Fr2ZnTe2 [C2/c], I_Te, site fraction 1/12 by hybrid DFT (HSE06) → computed largest E_g near the Fermi energy 2.329 eV, computed HOMO-LUMO gap 0.000 eV
In6GaAlP8 [R3m] by hybrid DFT (HSE06) → computed largest E_g near the Fermi energy 1.442 eV, computed HOMO-LUMO gap 1.442 eV
spinel ZnGa2O4 [Fd-3m] by HISS → computed largest E_g near the Fermi energy 5.478 eV, computed HOMO-LUMO gap 5.478 eV
Ga5Al2As5Sb2 [P1], neutral Al_As (site 3 of 5), calculated in a cell of 28 atoms by hybrid DFT (HSE06) → computed largest E_g near the Fermi energy 0.685 eV, computed HOMO-LUMO gap 0.000 eV